DFT results

crystal	space group	method	result
Rb3Tm2BiTe6	C2/m	r²SCAN+rVV10	mh* along b 1.2 m_e; hole effective mass at 3° from the a axis 1.2 m_e; hole effective mass at 3 degrees from the direction perpendicular to the ab plane 6.1 m_e
Pb3I4Br2	#166	r²SCAN+rVV10	m* of holes parallel to the (001) plane 2.6 m_e
layered antiperovskite Li7O2Br3	I4/mmm	DFT (r2SCAN)	m* of holes parallel to the (001) plane 1.9 m_e; mh* along c 5.1 m_e
In2CrCl2F2	#2	r²SCAN+U+rVV10	hole effective mass along the a axis 6.1 m_e; effective mass of holes in a direction inclined at 12° to [111] 48 m_e